{"compound": "MgHg5Se4Te2", "space_group": "P3m1", "method": "r2SCAN", "min. optical phonon freq. at Γ (imag. as negative) [cm⁻¹]": 14.46}
{"compound": "Mg2Pb2SnS5", "space_group": "R3m, rhombohedral", "system": "at a pressure of 1 GPa", "method": "PET-MAD-S 1.6 (machine-learned potential)", "min. optical phonon freq. at Γ (imag. as negative) [cm⁻¹]": 37.12}
{"compound": "NaLuRuH6", "space_group": "F-43m, cubic", "system": "shear strain of +6.75% between the [110] and [001] directions", "method": "PBEsol", "min. optical phonon freq. at Γ (imag. as negative) [cm⁻¹]": 126.6, "mean electronic dielectric constant ε∞": 5.642, "polarization-averaged long-wavelength refractive index": 2.375}
{"compound": "Sn3Pb2Si3", "space_group": "Amm2, orthorhombic", "system": "at a pressure of 1 GPa", "method": "PBEsol", "min. optical phonon freq. at Γ (imag. as negative) [cm⁻¹]": 11.58}
{"compound": "ZrSn2Se6", "space_group": "C2/m, monoclinic", "method": "r2SCAN+rVV10", "min. optical phonon freq. at Γ (imag. as negative) [cm⁻¹]": 24.18}
{"compound": "YScO3", "space_group": "R32, rhombohedral", "lab value": "YScO3 (cubic sesquioxide, Ia-3): thermal conductivity = 4.1 W/(m K) (single crystal, undoped)", "method": "r2SCAN", "min. optical phonon freq. at Γ (imag. as negative) [cm⁻¹]": 166.6, "average κL at room temperature [W/(m K)]": 7.881, "300 K lattice thermal conductivity (LTC) transverse to the c axis [W/(m K)]": 8.262, "κL,c(300 K) [W/(m K)]": 7.119, "orientation-averaged phonon thermal conductivity at room temperature for isotopically pure material [W/(m K)]": 7.882}
{"compound": "γ-CuTi-type TiAg", "system": "+0.8% uniaxial deformation along [110]", "method": "PBEsol", "min. optical phonon freq. at Γ (imag. as negative) [cm⁻¹]": 96.33}
{"compound": "LaNi2P2", "space_group": "I4/mmm", "system": "at 6 GPa", "method": "r2SCAN", "min. optical phonon freq. at Γ (imag. as negative) [cm⁻¹]": 100.4}
{"compound": "RhCu2Ga", "space_group": "P4/mmm", "system": "+1% uniaxial strain along [110]", "method": "SevenNet-0 (machine-learned potential)", "min. optical phonon freq. at Γ (imag. as negative) [cm⁻¹]": 104.9}
{"compound": "Cu2CdSnTe4", "space_group": "I-42m", "system": "+2.25% uniaxial strain along [100]", "method": "LDA", "min. optical phonon freq. at Γ (imag. as negative) [cm⁻¹]": 44.40}
{"compound": "open-framework Si (Si24)", "space_group": "Cmcm, orthorhombic", "system": "+1% equibiaxial strain in (010), other strain components zero", "method": "GFN1-xTB (tight binding)", "min. optical phonon freq. at Γ (imag. as negative) [cm⁻¹]": 50.10}
{"compound": "LaYSc2Au4In4", "space_group": "C2/m, monoclinic", "method": "PBEsol", "min. optical phonon freq. at Γ (imag. as negative) [cm⁻¹]": 24.68}